Computed values

Compound	Case	Theory	Remark	Binding energy (positive if bound) relative to interstitial H 4.3 Å into the β-Ga2O3 (Fermi level at the VBM of β-Ga2O3) [eV]
N on O's site with added H near the interface of amorphous Al2O3 on β-Ga2O3(-201)	1.1 Å into the β-Ga2O3 from interface 1	HSE06 hybrid DFT	one site in one model; the passivant doesn't stay bonded at the defect; includes a wider rearrangement of the stack; not checked against measurements	0.62